First-principles data

Task: estimate the r2SCAN result for As substituting for S (5-fold site) in LaYS3 (space group P21/m) (1 in 24).
Answer: net spin magnetic moment per cell 1 Bohr magnetons and largest local spin magnetic moment μ_spin 0.477 Bohr magnetons

Task: estimate the HISS result for a neutral Ga vacancy (site 1 of 3) in a sheet of InGa3Se4 (32-atom cell) (remark: doubtful).
Answer: net spin magnetic moment per cell 1 Bohr magnetons

Task: estimate the WC result for N on the O site (next to 2 Ti) in Ba3HfTi2O9 (space group No. 38) (11.1% N).
Answer: net spin magnetic moment per cell 1 Bohr magnetons and largest local spin magnetic moment μ_spin 0.606 Bohr magnetons

Task: estimate the BLYP result for Li on the Si site in reidite (ZrSiO4) (space group No. 88) (1 in 4).
Answer: net spin magnetic moment per cell 3 Bohr magnetons and largest local spin magnetic moment μ_spin 0.581 Bohr magnetons

Q: What does HSE06 give for a neutral Sb vacancy in K4Ag2SbBi (space group Amm2) (32-atom cell) (remark: doubtful)?
A: The net spin magnetic moment per cell is 1 Bohr magnetons.

Task: estimate the PBEsol result for a neutral missing H atom in CsKPdH4 (space group No. 119) (56-atom cell).
Answer: net spin magnetic moment per cell 1 Bohr magnetons and largest local spin magnetic moment μ_spin 0.158 Bohr magnetons

Task: estimate the PBEsol result for Cl on the Se site (site 1 of 2) in BeZnSe2 (space group No. 33) (1 in 16).
Answer: net spin magnetic moment per cell 0.926 Bohr magnetons and largest local spin magnetic moment μ_spin 0.118 Bohr magnetons

Q: What does r2SCAN give for a neutral Fe interstitial in SiO2 (space group P1) (48-atom cell)?
A: The net spin magnetic moment per cell is 4 Bohr magnetons and the largest local spin magnetic moment μ_spin is 3.329 Bohr magnetons.

Task: estimate the PBEsol result for As on the Se site (site 3 of 4) in MgZn2SSe2 (space group No. 8) (1 in 8) (remark: doubtful: it relaxed to a cell whose proportions differ from the given one's by over 8%).
Answer: net spin magnetic moment per cell 0.556 Bohr magnetons and largest local spin magnetic moment μ_spin 0.148 Bohr magnetons

Task: estimate the TASK result for a neutral native K interstitial in KGeVCl6 (space group No. 149) (27-atom cell).
Answer: net spin magnetic moment per cell 7 Bohr magnetons and largest local spin magnetic moment μ_spin 2.408 Bohr magnetons

Task: estimate the WC result for a neutral missing C atom in calcite-type MnCO3 (40-atom cell).
Answer: net spin magnetic moment per cell 2 Bohr magnetons and largest local spin magnetic moment μ_spin 4.558 Bohr magnetons

Task: estimate the SOGGA result for Cr on the Ni site in La2NiPtO6 (space group No. 12) (1 in 4) (remark: not the ground state).
Answer: net spin magnetic moment per cell 8.032 Bohr magnetons